{"compound": "amorphous In-Ga oxide (In:Ga = 1:5)", "system": "O atom (bonded to 2 In and 2 Ga; 3.05 Å from the defect) at an O vacancy holding one H (charge +1; as H on metal; the missing O was bonded to 1 In and 2 Ga; nearest metals Ga at 1.7 Å, In at 2.1 Å, Ga at 2.3 Å, Ga at 3.2 Å and Ga at 3.4 Å)", "method": "HSE06 on r²SCAN geometries", "remark": "such values missed their lab check; a learned potential made the glass", "C_Q(¹⁷O) [MHz]": 2.19}
{"compound": "amorphous gallium zinc oxide with an atomic Ga:Zn ratio of 2:1", "system": "O atom (bonded to 4 Ga; 2.84 Å from the defect) at an O vacancy with one H 3.5 Å away (charge -1; as H on metal; the missing O was bonded to 2 Ga and 1 Zn; the metals nearest to the vacant site are Ga at 1.3 Å, Ga at 1.8 Å, Zn at 2.1 Å, Ga at 3.2 Å and Ga at 3.5 Å)", "method": "r2SCAN meta-GGA", "remark": "such values missed their lab check; a learned potential made the glass; metals trap two of the electrons", "C_Q(¹⁷O) [MHz]": 3.48, "ηQ": 0.41}
{"compound": "amorphous indium zinc oxide with an atomic In:Zn ratio of 2:1", "system": "O atom (bonded to 4 In; 3.63 Å from the defect) at an O vacancy (charge 0; the missing O was bonded to 4 In; nearest metals In at 1.4 Å, In at 2.0 Å, In at 2.4 Å, In at 2.8 Å and Zn at 3.7 Å)", "method": "HSE06 on r²SCAN geometries", "remark": "such values missed their lab check; a learned potential made the glass", "C_Q(¹⁷O) [MHz]": 2.34}
{"compound": "amorphous gallium zinc oxide with an atomic Ga:Zn ratio of 1:5", "system": "O atom (bonded to 4 Zn at 1.95 to 2.08 Å) (the lower in coupling of 2 such), defect-free quenched configuration #4", "method": "r²SCAN with semicore states", "remark": "such values missed their lab check; a learned potential made the glass", "C_Q(¹⁷O) [MHz]": -1.54}
{"compound": "amorphous indium gallium oxide with an atomic In:Ga ratio of 2:1", "system": "O atom (bonded to 4 In; to 4 In and 1 Ga without the defect; 3.65 Å from the defect) at interstitial H (charge +1; as a hydroxyl; nearest metals In at 2.3 Å, In at 2.6 Å, In at 2.7 Å, In at 2.7 Å and Ga at 3.0 Å)", "method": "HSE06 on r²SCAN geometries", "remark": "such values missed their lab check; a learned potential made the glass", "C_Q(¹⁷O) [MHz]": 1.84}
{"compound": "amorphous indium gallium oxide with an atomic In:Ga ratio of 3:1", "system": "O atom (bonded to 4 In; to 3 In without the defect; 3.70 Å from the defect) at interstitial H (charge -1; as H on metal; nearest metals In at 1.8 Å, In at 2.1 Å, In at 2.3 Å, In at 2.8 Å and In at 3.5 Å)", "method": "r2SCAN meta-GGA", "remark": "such values missed their lab check; a learned potential made the glass; usually not the lowest form at this charge", "C_Q(¹⁷O) [MHz]": -2.67, "ηQ": 0.78}
{"compound": "amorphous indium gallium oxide with an atomic In:Ga ratio of 1:2", "system": "O atom (bonded to 1 In and 2 Ga at 1.87 to 2.05 Å), defect-free quenched configuration #7", "method": "r²SCAN with semicore states", "remark": "such values missed their lab check; a learned potential made the glass", "C_Q(¹⁷O) [MHz]": 4.78}
{"compound": "amorphous In-Ga-Zn oxide (In:Ga:Zn = 4:1:1)", "system": "O atom (bonded to 2 In and 1 Ga; 3.28 Å from the defect) at an O vacancy (charge 0; the missing O was bonded to 2 In, 1 Ga and 1 Zn; nearest metals Zn at 1.7 Å, Ga at 1.7 Å, In at 2.4 Å, In at 2.4 Å and Ga at 3.3 Å)", "method": "r2SCAN meta-GGA", "remark": "such values missed their lab check; a learned potential made the glass", "C_Q(¹⁷O) [MHz]": 5.72, "ηQ": 0.16}
{"compound": "amorphous In-Ga-Zn oxide (In:Ga:Zn = 2:1:3)", "system": "O atom (bonded to 1 In and 3 Zn; 2.91 Å from the defect) at an O vacancy holding one H (charge +1; as H on metal; the missing O was bonded to 3 In and 1 Zn; nearest metals In at 2.0 Å, Zn at 2.3 Å, In at 2.4 Å, In at 2.5 Å and Zn at 2.8 Å)", "method": "r2SCAN meta-GGA", "remark": "such values missed their lab check; a learned potential made the glass", "C_Q(¹⁷O) [MHz]": 2.73, "ηQ": 0.81}
{"compound": "amorphous mixed oxide of indium, gallium and zinc in the atomic proportions 2:1:2", "system": "O atom (bonded to 2 In and 2 Zn; 3.07 Å from the defect) at an O vacancy with one H 3.5 Å away (charge -1; as H on metal; the missing O was bonded to 1 In, 1 Ga and 1 Zn; the metals nearest to the vacant site are Zn at 1.7 Å, In at 1.9 Å, In at 2.4 Å, Zn at 3.3 Å and In at 3.4 Å)", "method": "r2SCAN meta-GGA", "remark": "such values missed their lab check; a learned potential made the glass; it may ionize in a larger cell; metals trap two of the electrons, and in HSE06 such forms are almost never as stable as charge +1", "C_Q(¹⁷O) [MHz]": -1.83, "ηQ": 0.31}
{"compound": "amorphous gallium zinc oxide with an atomic Ga:Zn ratio of 5:1", "system": "O atom (bonded to 3 Ga and 1 Zn at 1.87 to 2.42 Å), defect-free quenched configuration #6", "method": "LAK on r²SCAN geometries", "remark": "such values missed their lab check; a learned potential made the glass", "C_Q(¹⁷O) [MHz]": 4.61}
{"compound": "amorphous In-Ga-Zn oxide (In:Ga:Zn = 1:4:1)", "system": "O atom (bonded to 1 In, 1 Ga and 1 Zn at 1.83 to 2.09 Å), defect-free, quenched sample 5", "method": "LAK on r²SCAN geometries", "remark": "such values missed their lab check; a learned potential made the glass", "C_Q(¹⁷O) [MHz]": 4.84}
{"compound": "am-Ga2O3", "system": "O atom (bonded to 3 Ga at 1.80 to 1.99 Å), defect-free quenched configuration #7", "method": "r²SCAN with semicore states", "remark": "such values missed their lab check; a learned potential made the glass", "C_Q(¹⁷O) [MHz]": 3.87}
{"compound": "amorphous mixed oxide of indium, gallium and zinc in the atomic proportions 1:2:1", "system": "O atom (bonded to 4 In; 2.75 Å from the defect) at an O vacancy holding two H (charge +2; as one H on metal and a hydroxyl; the missing O was bonded to 2 In, 1 Ga and 1 Zn; nearest metals Zn at 2.0 Å, In at 2.2 Å, In at 2.3 Å, Ga at 2.5 Å and In at 3.4 Å)", "method": "r2SCAN meta-GGA", "remark": "such values missed their lab check; a learned potential made the glass", "C_Q(¹⁷O) [MHz]": -2.46, "ηQ": 0.61}
{"compound": "amorphous indium zinc oxide with an atomic In:Zn ratio of 1:1", "system": "O atom (bonded to 3 In and 1 Zn; 3.76 Å from the defect) at an O vacancy with one H 3.4 Å away (charge -1; as H on metal; the missing O was bonded to 3 In and 1 Zn; the metals nearest to the vacant site are Zn at 1.6 Å, In at 1.9 Å, In at 1.9 Å, In at 2.8 Å and In at 3.4 Å)", "method": "HSE06 on r²SCAN geometries", "remark": "such values missed their lab check; a learned potential made the glass; it may ionize in a larger cell; metals trap two of the electrons, and in HSE06 such forms are almost never as stable as charge +1", "C_Q(¹⁷O) [MHz]": -1.88}
{"compound": "amorphous InGaZnO4 (cooled at 3 K/ps)", "system": "O atom (bonded to 1 In, 1 Ga and 1 Zn; 3.42 Å from the defect) at an O vacancy holding one H (charge -1; as H on metal; the missing O was bonded to 1 In, 1 Ga and 1 Zn; nearest metals Ga at 1.6 Å, In at 1.9 Å, Zn at 1.9 Å, Ga at 3.2 Å and In at 3.5 Å)", "method": "LAK on r²SCAN geometries", "remark": "such values missed their lab check; a learned potential made the glass; metals trap two of the electrons, and in HSE06 such forms are almost never as stable as charge +1; includes a lasting rearrangement of the glass; the sign means little, as η is near 1", "C_Q(¹⁷O) [MHz]": 2.91}